Computed values

[r²SCAN on HSE06 geometries] wurtzite AlN in P63mc, Hf on Al's site next to interstitial N, charge +1, spin 1/2, about C1 symmetry, nucleus: N with 4 Al at 1.86 to 1.90 Å, 3.68 Å from the atom with the most spin, mean of 2 alike: C_Q(¹⁴N) = -0.41 MHz, Voronoi spin population of the atom = 0.033 electrons